Computed values

## amorphous InGaZnO4 cooled from the melt at 3 K/ps, O atom (bonded to 2 In and 1 Ga at 1.79 to 2.19 Å), defect-free, quenched sample 7
r2SCAN with semicore states results
remark: such values missed their lab check; a learned potential made the glass
oxygen-17 quadrupolar coupling C_Q: 4.84 MHz